At the r2SCAN ΔSCF on r2SCAN+rVV10 geometries level, a surface Zr atom (bonded to 6 O, and to N of the adsorbate; 1.1 Å below the adsorbate-free surface's top heavy atom) beside the adsorbed product of the step O-H* + Ta(NtBu)(NEt2)3 → O-Ta(NtBu)(NEt2)2* + HNEt2 on hydroxylated monoclinic ZrO2(-111), with 4.5 bridging OH per nm² (coverage 0.75 per nm²) (remark: its lab check passed, but had no case like this; its calibration, in a metal, may not carry over; the product may have lower forms; less sure for a transition metal in a compound) shows a Zr 3d5/2 binding energy (referenced to the vacuum level of the adsorbate-free surface, calibrated to one measured line) of 186.10 eV. According to r2SCAN with semicore states, an O atom (bonded to 1 Ga and 2 Zn at 1.90 to 1.91 Å) in amorphous Ga-Zn oxide (Ga:Zn = 1:1) (defect-free, quenched sample 8) (remark: such values missed their lab check; a learned potential made the glass) has a NQCC C_Q for ¹⁷O of 4.34 MHz.